Computed values

A sheet of GeBi2Te4 in R-3m (2 layers) was studied in DFT-PBEsol, where its electron affinity (EA) equals 4.41 eV.

Within WC, a (11-20)-oriented surface of sodium bismuth sulfide NaBiS2 in R-3m (t_film = 4.0 Å) is found to have an electron affinity (EA) of 2.58 eV.